Simulation summary

Crystal & Space group & System & Theory & D(E) averaged from about 0.4 eV below to about 0.4 eV above EF [states/eV per atom] \\
\hline
Ba2 Cu1 P2 Pd1 & P-6m2 & neutral O(i), 24-atom cell & r²SCAN & 0.234 \\
Sc2Zr3Zn2 & R3m & - & LDA & 0.792 \\